Q: What does GGA-PBEsol give for orthorhombic ordered HfTa₀.₅Nb₀.₅Ge (100) in Immm, no. 71 (film 3.8 angstroms in thickness)?
A: The E_surf is 2.44 J/m^2.

Q: What does DFT-LDA give for the (10-10) surface of Ni2Cu7 in P-31m (15.0 Å film) (remark: doubtful: it includes the strain energy of another functional's geometry)?
A: The E_surf is 2.36 J/m^2.

Q: What does HSE give for tetragonal Fe₃B₂ (101) in P4/mbm, no. 127 (film 6.3 angstroms in thickness) (remark: doubtful: it includes the strain energy of another functional's geometry)?
A: The E_surf is 3.09 J/m^2.

Q: What does HSE give for monoclinic Sr₂Nb₂O₇ (110) in C2/m, no. 12 (film 5.6 angstroms in thickness)?
A: The E_surf is 0.56 J/m^2.

Task: estimate the GGA-PBEsol result for tetragonal ScPd₅Zn₄ (101) in P4/mmm, no. 123 (film 9.3 angstroms in thickness).
Answer: E_surf 1.71 J/m^2

Task: estimate the vdW-DF3-opt1 result for trigonal Ti₃TaIn₂C₂ (112̄0) in P3m1, no. 156 (film 7.8 angstroms in thickness) (remark: doubtful: it includes the strain energy of another functional's geometry).
Answer: E_surf 2.53 J/m^2

Q: What does SevenNet-l3i5 (machine-learned potential) give for orthorhombic Pt₆Ni₅P (001) in Immm, no. 71 (film 11.5 angstroms in thickness)?
A: The E_surf is 1.73 J/m^2.

Q: What does HSE give for orthorhombic Mn₂Co₃Al (100) in Cmmm, no. 65 (film 7.9 angstroms in thickness) (remark: doubtful: it includes the strain energy of another functional's geometry)?
A: The E_surf is 1.36 J/m^2.

Task: estimate the vdW-DF-cx result for monoclinic ordered LaP₀.₈Sb₀.₂ (100) in C2/m, no. 12 (film 12.4 angstroms in thickness) (remark: doubtful: it includes the strain energy of another functional's geometry).
Answer: E_surf 1.57 J/m^2

Task: estimate the HSE result for orthorhombic Ag₂GeSTe₂ (100) in Cmc2₁, no. 36 (film 19.5 angstroms in thickness).
Answer: E_surf 0.07 J/m^2

Q: What does SevenNet-0 (machine-learned potential) give for orthorhombic SrLa₇ (010) in Immm, no. 71 (film 11.4 angstroms in thickness)?
A: The E_surf is 0.30 J/m^2.

Task: estimate the PET-OMat-S (machine-learned potential) result for hexagonal Co₂PdNi (112̄0) in P6̄m2, no. 187 (film 3.8 angstroms in thickness).
Answer: E_surf 2.04 J/m^2

Task: estimate the GGA-PBEsol result for orthorhombic MnAu₂Sn₆ (001) in Immm, no. 71 (film 21.4 angstroms in thickness).
Answer: E_surf 0.53 J/m^2

Task: estimate the BLYP+D3 result for monoclinic Cd₃S₂Se (010) in Cc, no. 9 (film 10.9 angstroms in thickness) (remark: doubtful: it includes the strain energy of another functional's geometry).
Answer: E_surf 0.59 J/m^2

Task: estimate the HSE03 result for tetragonal RuCo₂CuAl₄ (100) in I4/mmm, no. 139 (film 7.9 angstroms in thickness) (remark: doubtful: it includes the strain energy of another functional's geometry).
Answer: E_surf 1.69 J/m^2

Q: What does MACE-MPA-0 (machine-learned potential) give for the (100) surface of SrMnIrP2 in I-4m2 (5.9 Å film)?
A: The E_surf is 1.21 J/m^2.

Q: What does r²SCAN give for monoclinic CaYCuTe₃ (010) in P2₁/m, no. 11 (film 6.3 angstroms in thickness)?
A: The E_surf is 0.73 J/m^2.

Q: What does GGA-PBEsol give for orthorhombic ordered Ga₀.₄Al₀.₆As₀.₆Sb₀.₄ (100) in Imm2, no. 44 (film 4.1 angstroms in thickness)?
A: The E_surf is 0.56 J/m^2.

Task: estimate the r²SCAN result for tetragonal ordered Hf₀.₂₅Zr₀.₂₅Ti₀.₅N (110) in P4mm, no. 99 (film 8.8 angstroms in thickness).
Answer: E_surf 1.48 J/m^2

Q: What does DFT-LDA give for the (110) surface of SnGe2Se2Te in Cmc21 (11.4 Å film) (remark: doubtful: it includes the strain energy of another functional's geometry)?
A: The E_surf is 0.23 J/m^2.

Q: What does HSE give for tetragonal Cs₂HgF₄ (001) in I4/mmm, no. 139 (film 14.2 angstroms in thickness)?
A: The E_surf is 0.13 J/m^2.

Q: What does r²SCAN+rVV10 give for monoclinic Fe₄Pt₃Pd₂ (001) in C2/m, no. 12 (film 7.7 angstroms in thickness)?
A: The E_surf is 2.42 J/m^2.

Q: What does r²SCAN give for orthorhombic Ta₂InSe₂S₂ (100) in Imm2, no. 44 (film 6.8 angstroms in thickness)?
A: The E_surf is 0.89 J/m^2.

Task: estimate the rev-vdW-DF2 result for cubic PdAuIn₂ (110) in Fm3̄m, no. 225 (film 9.4 angstroms in thickness) (remark: doubtful: it includes the strain energy of another functional's geometry).
Answer: E_surf 0.66 J/m^2

Task: estimate the HSE result for rhombohedral AgCu₂Sn₄ (101̄1) in R3̄m, no. 166 (film 11.2 angstroms in thickness) (remark: doubtful: it includes the strain energy of another functional's geometry).
Answer: E_surf 0.60 J/m^2

Q: What does GGA-PBEsol give for tetragonal Nb₂Fe (100) in I4/mmm, no. 139 (film 6.2 angstroms in thickness)?
A: The E_surf is 2.76 J/m^2.

Task: estimate the DFT-LDA result for trigonal InAl₂PSb₂ (112̄0) in P3m1, no. 156 (film 8.5 angstroms in thickness).
Answer: E_surf 0.55 J/m^2

Task: estimate the DFT-LDA result for tetragonal MnFeSn₄ (100) in I422, no. 97 (film 9.7 angstroms in thickness) (remark: doubtful: it includes the strain energy of another functional's geometry).
Answer: E_surf 1.35 J/m^2

Task: estimate the DFT-LDA result for orthorhombic AgInTiS₃ (010) in Cmcm, no. 63 (film 22.7 angstroms in thickness) (remark: doubtful: it includes the strain energy of another functional's geometry).
Answer: E_surf 0.54 J/m^2

Task: estimate the r²SCAN+D3(BJ)-ATM+SOC result for hexagonal SrCuBi (112̄0) in P6₃/mmc, no. 194 (film 4.6 angstroms in thickness).
Answer: E_surf 0.80 J/m^2

Task: estimate the HSE12 result for trigonal LaCuS₂ (112̄0) in P3m1, no. 156 (film 8.1 angstroms in thickness) (remark: doubtful: it includes the strain energy of another functional's geometry).
Answer: E_surf 0.51 J/m^2

Task: estimate the r²SCAN result for tetragonal Cu₂Al (001) in I4₁/amd, no. 141 (film 11.1 angstroms in thickness).
Answer: E_surf 1.58 J/m^2